{"compound": "gaseous CHF2CF2CH2F", "system": "name: 1,1,2,2,3-pentafluoropropane", "method": "ωB97X-D3(BJ)", "lowest net atomic charge on F from Hirshfeld population analysis [e]": -0.10, "Hirshfeld charge of the most positive fluorine atom [e]": -0.07, "Hirshfeld group charge of CH₂ [e]": 0.14, "net Hirshfeld charge on the carbon atom carrying no hydrogen atoms [e]": 0.10, "Hirshfeld group charge of CH [e]": 0.17}
{"compound": "aqueous conversion of [Hf(C2H4NO2)(OH)5]²⁻ (pentagonal bipyramidal, singlet, ligand bound by 1 amine N and 1 carboxyl O) to [Hf(C2H4NO2)(OH)5]²⁻ (octahedral, singlet, ligand bound by 1 amine N)", "system": "ligand, in any protonation state: glycinate", "method": "ωB97M-V/SMD//B3LYP-D4 with 12 explicit outer waters and a learned potential's vibrations", "remark": "not checked against measurements; unsure by about 10 kJ/mol", "standard Gibbs energy change (ΔG°, 25 °C) [kJ mol⁻¹]": 12.0}
{"compound": "α-cristobalite SiO2(101) with 4.9 single silanols per nm²", "system": "reaction Si-O-H* + HfCl4 → Si-O-HfCl3* + HCl (next cycle's ligand exchange; following O-H* + SiCl4 → O-SiCl3* + HCl and then O-SiCl3* + H2O → O-SiCl2(OH)* + HCl and then O-SiCl2(OH)* + H2O → O-SiCl(OH)2* + HCl and then O-SiCl(OH)2* + H2O → O-Si(OH)3* + HCl; the grafted Si is bonded to one O of the surface), 1.63 nm² cell", "method": "rev-vdW-DF2//r2SCAN+rVV10", "remark": "r2SCAN+rVV10 missed its lab check on barriers", "activation barrier relative to the adsorbed state [eV]": 0.80, "transition-state energy relative to the separated reactants [eV]": -0.42, "backward barrier from the adsorbed products [eV]": 0.28, "overall activation energy, largest rise from any state to a later one, with desorption included [eV]": 0.80}
{"compound": "gaseous SiH3(hfac)", "system": "name: (hexafluoroacetylacetonato)silane", "method": "ωB97M-V//ωB97X-D3(BJ)", "weight of C-centered 2p orbitals in the relaxed anion's excess-electron orbital [%]": 64, "weight of O-centered 2p orbitals in the relaxed anion's excess-electron orbital [%]": 26, "weight of F-centered 2p orbitals in the relaxed anion's excess-electron orbital [%]": 5, "excess-electron orbital RMS radius (optimised anion) [angstrom]": 1.9}
{"compound": "CoCl2 adsorbed on Si-terminated CoSi2(111)", "method": "detailed balance with unit sticking on rev-vdW-DF2", "remark": "this method missed its lab check on binding energies", "log10 k_des (s⁻¹) at 200 °C": -19.6, "log10 k_des (s⁻¹) at 300 °C": -13.1, "log10 k_des (s⁻¹) at 400 °C": -8.6}
{"compound": "Si:Hf₀.₅Zr₀.₅O₂, monoclinic P21/c, with Si on 3.12% of cation sites and uncompensated V_O on 3.12% of O sites", "system": "cell and ions relaxed to zero stress, single Zr₁₆Hf₁₅SiO₆₂ SQS cell", "method": "r2SCAN+rVV10", "average effective coordination number of O": 3.3, "d_mean(O), bond length [angstrom]": 2.115}
{"compound": "monoclinic (P21/c) Hf0.5Zr0.5O2 with Sn on 12.5% of the cation sites", "system": "stress-free, one quasi-random Hf14Zr14Sn4O64 cell", "method": "DFT (LDA)", "remark": "not checked against measurements", "minimum pseudocubic lattice parameter [angstrom]": 5.066, "pseudocubic lattice parameter b_pc, with a_pc ≤ b_pc ≤ c_pc [angstrom]": 5.152, "largest pseudocubic lattice parameter [angstrom]": 5.238}
{"compound": "2H-AlN", "system": "interstitial H atom, [defect] = 1×10²⁰ cm⁻³, q = +1, ignoring scattering from mobile carriers", "method": "HSE06 (partly with r2SCAN force constants) + T-matrix and Boltzmann transport", "remark": "the same calculation in r2SCAN missed its lab check on dopants that give free carriers; the defect's scattering is probably a little low; rough, as an atom is too loosely held to be harmonic", "lattice thermal conductivity perpendicular to the c axis at room temperature [W/(m·K)]": 141, "lattice contribution to the thermal conductivity in the c direction at room temperature [W/(m·K)]": 118}
{"compound": "Mg/W co-substituted Hf₀.₅Zr₀.₅O₂ (monoclinic, P21/c) with cation fractions of 3.12% and 3.12%, respectively", "system": "cell and ions relaxed to zero stress, single Hf₁₅Zr₁₅MgWO₆₄ SQS cell", "method": "DFT (LDA)", "remark": "not checked against measurements", "minimum pseudocubic lattice parameter [angstrom]": 5.058, "pseudocubic lattice parameter b_pc, with a_pc ≤ b_pc ≤ c_pc [angstrom]": 5.150, "largest pseudocubic lattice parameter [angstrom]": 5.217}
{"compound": "LiIrSn₄ intermetallic", "space_group": "I4/mcm", "system": "crystal structure from r2SCAN", "method": "PBEsol + Boltzmann transport with a constant mean free path", "remark": "the same calculation in r2SCAN missed its lab check; the mean Hall coefficient's sign depends on the scattering that is assumed; so anisotropic that a polycrystal's value can lie far from the mean", "weak-field ordinary Hall coefficient at 295 K with the magnetic field along the a axis [×10⁻¹⁰ m³/C]": -5.06, "ordinary Hall resistivity per unit field ρ_H/B at 295 K for weak B along c (negative for electron-like conduction) [×10⁻¹⁰ m³/C]": -12.8, "directionally averaged low-field Hall coefficient R_0 at T = 295 K [×10⁻¹⁰ m³/C]": -7.65}
{"compound": "a-Ga-Zn-O (cation ratio Ga:Zn = 5:1)", "system": "Ga atom (with a share of the trapped electrons; neighbours O at 1.85, 1.88 and 1.91 Å; nearest metal Ga at 2.48 Å; 3.45 Å from the defect) at interstitial H (charge -1; as a hydroxyl; nearest metals Ga at 2.6 Å, Zn at 2.7 Å, Ga at 3.1 Å, Ga at 3.2 Å and Ga at 3.3 Å)", "method": "DFT-r2SCAN", "remark": "such values missed their lab check; a learned potential made the glass; metals trap two of the electrons, and in HSE06 such forms are almost never as stable as charge +1; includes a lasting rearrangement of the glass", "C_Q (e²qQ/h) of ⁷¹Ga [MHz]": -18.3, "EFG tensor asymmetry": 0.55}
{"compound": "uncharged 180° domain wall in an NbOI2-type monolayer of NbOBr2", "system": "at +2% strain along the metal-oxygen chain axis with the other axis held, started between two pairs of chains, two walls per 4 cells", "method": "r2SCAN+rVV10", "remark": "not checked against measurements; the wall may be at a saddle, and functionals differ widely", "σ_DW (negative if stripe domains are more stable) [meV/Å]": 0.43, "wall width (from the steepest gradient between rows) [Å]": 4.0, "maximum polar displacement within a domain as a fraction of the single-domain value": 1}
{"compound": "H interstitial near the amorphous Al₂O₃/amorphous InGa₃Zn₂O₈ interface", "system": "on the a-InGa₃Zn₂O₈ side, 6.4 Å from interface 1, bonds: 1 O at charge +1, 2 Zn at charge -1, Fermi level at the valence band maximum of a-InGa₃Zn₂O₈, chemical potential from H₂ molecules", "method": "DFT-r2SCAN", "remark": "one site in one model; not checked against measurements", "E_form(q = +1) [eV]": -2.45, "E_form(q = -1) [eV]": 2.66}
{"compound": "B-Ta₂O₅", "system": "O-site H, Wyckoff position 8f, coordinated by 2 Ta at 1.92 Å on average", "method": "DD-RSH-CAM", "remark": "a further charge may be stable; this method missed its lab check", "highest thermodynamically stable charge state [e]": 1, "lowest stable defect charge state [e]": 0.00}
{"compound": "gaseous AlMe(OMe)2", "system": "name: dimethoxo(methyl)aluminium", "method": "ωB97M-V//ωB97X-D3(BJ)", "remark": "the ion is at best metastable", "weight of Al-centered 3p orbitals in the relaxed anion's excess-electron orbital [%]": 39, "weight of Al-centered 3s orbitals in the relaxed anion's excess-electron orbital [%]": 23, "weight of O-centered 2p orbitals in the relaxed anion's excess-electron orbital [%]": 8, "weight of C-centered 2p orbitals in the relaxed anion's excess-electron orbital [%]": 6, "weight of H-centered 1s orbitals in the relaxed anion's excess-electron orbital [%]": 4, "proportion of the added electron's orbital lying outside the occupied shells of the free atoms at the optimized anion geometry [%]": 17}
{"compound": "Si-doped t-Hf₀.₅Zr₀.₅O₂ (P42/nmc, 6.25% Si on cation sites)", "system": "epitaxially strained to the (001) plane of the polar phase at -3% biaxial strain, in its own lowest-energy orientation, single Hf₁₅Zr₁₅Si₂O₆₄ SQS", "method": "r2SCAN+rVV10", "remark": "the tetragonal cell is distorted, and is tetragonal only on average", "mean BEC of Si [e]": 3.93, "mean BEC of Hf [e]": 5.21, "mean BEC of Zr [e]": 5.29, "mean BEC of O [e]": -2.58}